[r2SCAN meta-GGA] Ba2MgSbO6 [Fm-3m], neutral nitrogen at an interstitial site, 30 atoms per supercell, pure elements as reference (remark: doubtful): formation energy = 0.85 eV
[DFT (PBEsol)] Mo4C3 [R3m]: elastic tensor component C33 = 519.9 GPa, elastic tensor component C44 = 106.9 GPa, ν_VRH = 0.323, longitudinal wave velocity of the polycrystalline aggregate = 7.392 km s⁻¹, shear sound speed (polycrystalline) = 3.783 km s⁻¹, Debye temperature (elastic) = 567.4 K
[PBEsol+U] Na2AuCoO4 (010) [Amm2], film thickness 7.2 Å (remark: not the ground state): largest local magnetic moment (spin contribution) = 1.738 μB
[WC] Pt2AuSn4, (0001) slab, approximately 9 Å thick, indexed in the ordered unit cell, with Si on the outermost Sn sites (remark: doubtful): N(E) within ~0.2 eV of EF = 0.538 states/eV per atom
[DFT (PBEsol)] W2Sn2S7Se [Cm], neutral Sn-on-W antisite, 36-atom cell, from the pure elements (remark: doubtful: a reported test of magnetic order or of stability may not show what is said of it): formation energy = 0.19 eV
[TM] Ruddlesden-Popper Ba2ZrO4 [I4/mmm], germanium substituting for oxygen (next to 1 Zr), 1 out of 20: net magnetic moment of the simulation cell (spin only) = 2 μB, largest local magnetic moment (spin contribution) = 0.656 μB
[GFN1-xTB (tight binding)] Ge5Si2C9 [Pm], lithium substituting for silicon (next to 1 C), 25% Li-doped (remark: doubtful: it relaxed to a cell whose proportions differ from the given one's by over 8%): N(E) within ~0.4 eV of EF = 0.225 states/eV per atom
[BEEF-vdW] SnGeSe2 [Cm], neutral Sn vacancy (site 2 of 4), 48-atom cell, from the pure elements (remark: doubtful: it includes the strain energy of another functional's geometry): formation energy = 0.89 eV